First-principles data

Within DFT-r2SCAN, an H atom (neighbours Zn at 1.80 Å (which has 3 O), In at 1.91 Å (4 O); nearest O at 3.01 and 3.05 Å) at an O vacancy holding one H (charge +1; as H on metal; the missing O was bonded to 1 In and 3 Zn; nearest metals In at 2.0 Å, Zn at 2.1 Å, Zn at 2.3 Å, Zn at 3.1 Å and Zn at 3.2 Å) in amorphous In-Zn-O with In:Zn = 1:5 (remark: such values missed their lab check, which had only other elements; a learned potential made the glass) is found to have a C_Q (e²qQ/h) of ²H of 0.034 MHz and an EFG tensor asymmetry of 0.85.

Within DFT-HSE06, V_Al near the interfaces of Si₃N₄ on polar-terminated Al₀.₂₅Ga₀.₇₅N (3.2 Å deep in Al₀.₂₅Ga₀.₇₅N, measured from interface 1 (metal-polar (0001) face of Al₀.₂₅Ga₀.₇₅N against Si₃N₄), 4 N neighbours) (remark: one site in one model; the defect moves or rebonds away from this site) is found to have a net spin polarization N↑ − N↓ in charge state -2 of 1 μ_B, a d_min(N–N) across the vacancy, q = -2 of 3.47 Å and a largest atomic Hirshfeld spin population, on N, charge state -2 of 0.75 μ_B.

a parallel bilayer of GaSe sliding from AbbA BccB to AbbA CaaC stacking (under a vertical pressure of 1 GPa, sites lettered from the bottom, anions in capitals) was studied in DFT (LDA) (remark: not checked against measurements), where its energy per unit length of a shear soliton (FK model) equals 0.903 eV/nm, its tensile domain wall energy (Frenkel-Kontorova model) equals 1.460 eV/nm and its tensile soliton width (Frenkel-Kontorova model) equals 5.29 nm.

Within transition-state theory on ωB97M-V//r2SCAN+rVV10, the reaction AsH3(g) + CH3* → AsH2* + CH4(g) (exchange with a surface group; the molecule's H atom bonds to the surface group's C atom, and the rest of the molecule stays on the surface) at a surface Al atom on otherwise clean (110)-oriented AlSb surface (H on an adjacent Sb, 1.61 nm² surface cell) (remark: not checked against measurements) is found to have a log10 of the reaction rate per free site in s⁻¹ from the gas at 1 Torr and 400 °C of -1.2, a log10 of the reaction rate per free site in s⁻¹ from the gas at 1 Torr and 550 °C of -0.7, a log10 of the reaction rate per free site in s⁻¹ from the gas at 1 Torr and 700 °C of -0.3, a log10 of the rate constant in s⁻¹ from the adsorbed state at 400 °C of 2.8, a log10 of the rate constant in s⁻¹ from the adsorbed state at 550 °C of 4.4 and a log10 of the rate constant in s⁻¹ from the adsorbed state at 700 °C of 5.5.

Within r2SCAN+rVV10 on rev-vdW-DF2 geometries, an ordered monolayer of the carboxylic acid C11H5F17O2 (R-COOH → RCOO* + ½ H2, R = 1H,1H,2H,2H-perfluorodecyl) on clean Mo(110) (remark: not checked against measurements; a small difference, which magnifies errors; at one density or more, a carboxylate has bent over, and binds through its carbon too) is found to have a reaction energy per additional molecule as coverage goes from 2.86 to 3.58 nm⁻² (negative if favourable) of -3.0 eV.

Within rev-vdW-DF2, the band of the bend of OH bonded to Ga and In (the highest in wavenumber of 4 such; one mode per cell) at the reacting site after the step O-H* + WF6 → O-WF5* + HF on a-InGaZnO₄ (6.9 OH/nm²) (slab model with a cell area of 1.2 nm²) (remark: such values missed their lab check in r2SCAN+rVV10; one small patch, and a learned potential made the glass; the product may have lower forms) is found to have a harmonic wavenumber of 1103 cm-1.

The hydrogen–hafnium complex (Hᵢ–Hf_Al) in rhombohedral LaAlO₃ (R3̄c, #167) (lowest formation energy configuration for each q) was studied in DFT-HSE06 (remark: rough, as the host's stress is far from linear; not checked against measurements), where its lowest eigenvalue of the elastic dipole tensor in charge state 0 (positive for lattice expansion) equals 13.2 eV, its intermediate eigenvalue of the elastic dipole tensor in charge state 0 (positive for lattice expansion) equals 25.5 eV and its largest principal value of the elastic dipole tensor in charge state 0 (positive for lattice expansion) equals 37.6 eV.

A Zn atom (bonded to 5 O; 3.04 Å from the defect) at interstitial H (charge -1; as H on metal; nearest metals Zn at 1.7 Å, Zn at 1.7 Å, Zn at 2.6 Å, Zn at 2.7 Å and Zn at 3.0 Å) in amorphous mixed oxide of indium, gallium and zinc in the atomic proportions 2:1:3 was studied in DFT-r2SCAN (remark: such values missed their lab check; a learned potential made the glass; usually not the lowest form at this charge; includes a lasting rearrangement of the glass), where its C_Q (e²qQ/h) of ⁶⁷Zn equals -10.5 MHz and its EFG tensor asymmetry equals 0.48.

Ti-O bond scission by aqueous OH⁻ in TiF₃-OSi(OH)₃ (a model cluster for Ti silicate) (1 M etchant, +3 explicit H2O, hydrolytic cleavage) was studied in ωB97M-V/C-PCM//B3LYP-D4 (remark: this method missed its lab check; the metal has fewer neighbors than in many solids, so may react far more easily than its film; the metal may hold too few waters; ωB97M-V's barriers on metals are below measured ones; forms with a further bridge, which can be much lower, were left out), where its activation free energy at 25 °C (largest rise from the reactants or any earlier minimum) equals 31.5 kJ mol⁻¹ and its log10 of the Eyring rate constant per bond (s⁻¹) at 25 °C and 1 M etchant equals 7.3.

Al substituting for Hf near the a-HfO₂/a-Al₂O₃ interface (a-HfO₂ side, 1.6 Å from interface 2, site with 7 O nearest neighbors) was studied in TASK (remark: one site in one model; shallow levels aren't counted; includes a wider rearrangement of the stack), where its only stable charge state within the gap of amorphous HfO₂ equals -1 e.

Within DFT-PBEsol, the band of the Si-Cl stretch of Cl bonded to Si (one mode per cell) at the reacting site before the step Cl* + H* → HCl(g) (with one atom from each of two neighbouring top atoms that aren't dimerised (SiH-Cl and GeH-H); each site atom also has an outer H) on otherwise H-terminated Si(001)-2×1 (slab model with a cell area of 2.4 nm²) is found to have a harmonic wavenumber of 521 cm-1.

the reaction C2H6* → 2 CH3* on Mo/Si-terminated tetragonal MoSi2(110) was studied in optB88-vdW//rev-vdW-DF2 (remark: not checked against measurements), where its reaction energy relative to isolated adsorbed species, without coadsorbate interactions equals 0.50 eV.

An ordered monolayer of C6H6O (R-OH → RO* + H*, R = phenyl, H* on a surface anion) on bare tetragonal SrTiO3(001), SrO-ended (molecular coverage 4.95 nm⁻², 3 per periodic cell) was studied in r2SCAN+rVV10 on rev-vdW-DF2 geometries (remark: this kind of calculation missed its lab check; such changes were mostly too negative), where its change in work function after coating, taken as the vacuum-level step with band bending neglected equals 3.00 eV.

the second saddle point on the path by which water, aided by NH₃, cleaves the Si–Ge bond of the SiGe model compound Si(GeH₃)₃-GeH₃ in aqueous solution (3 further explicit waters, etchant at 1 mol/L, associative path; at this point: Si-Ge breaks) was studied in B3LYP-D4/C-PCM, where its d(Si–Ge) for the bond to the leaving group equals 2.767 Å and its magnitude of the unstable-mode frequency equals 98 cm-1.

Within HSE06-D3(BJ)//r2SCAN+rVV10, the reaction Al* + 3 F* + 3 CH3COOH(g) → Al(CH3COO)3(g) + 3 HF(g) at the added Al atom (originally bonded to 5 F) on α-AlF3(01-12) with one added AlF3 unit (1.92 nm² cell) (remark: r2SCAN+rVV10 missed its lab check on which materials etch) is found to have a ΔE_rxn per atom removed (overall reaction) of 2.78 eV.

Within DFT-HSE06, a silver dopant on a silicon site (AgSi) in alpha-quartz SiO₂ (P3₂21, #154) (charge +1, spin 1, about C1 symmetry, nucleus: O with 1 Si at 1.63 Å and 1 Ag at 1.89 Å, 2.88 Å from the atom with the most spin) (remark: a lower, rearranged state exists; may be spin-contaminated) is found to have a smallest-magnitude principal value of the ¹⁷O hyperfine tensor of -16.4 MHz, a ¹⁷O A-tensor eigenvalue of intermediate magnitude of -22.5 MHz, a ¹⁷O A-tensor eigenvalue of largest magnitude of 51.6 MHz and a core-polarization contribution to the ¹⁷O isotropic hyperfine coupling constant of -17.5 MHz.